Calculated properties

rock-salt InN [Fm-3m] by DFT-PBEsol -> bulk modulus K 182 GPa [expt.: bulk modulus = 163 GPa (rock-salt, high-pressure phase, zero-pressure value, energy-dispersive XRD)]